First-principles data

SnGeSe2 (C2/m), +2% uniaxial strain along [0001] by r2SCAN -> lattice constant a 7.069 Å, lattice constant b 4.083 Å, lattice constant c 7.270 Å, density 5.843 g/cm³, mean distance to the nearest neighbour 2.883 Å, shortest distance from Sn to its first shell of neighbours 2.989 Å
PbSnO3 (lead metastannate) (R-3, #148) by r2SCAN -> lattice constant a 5.448 Å, lattice constant c 20.05 Å, density 7.227 g/cm³, mean distance to the nearest neighbour 2.112 Å, shortest distance from Pb to its first shell of neighbours 2.269 Å, longest distance from Pb to its first shell of neighbours 2.269 Å [measured: PbSnO3 (phase not stated): density 8.1 g/cm³]